Calculated properties

crystal, space group, method, remark, result
SiGe4C, P3m1, HISS, without LO-TO splitting, ω_max(Γ) 692 cm^-1
lead tin selenide (Pb6SnSe7), R-3m, PET-MAD-S 1.6 (machine-learned potential), -, heat of formation -0.65 eV/atom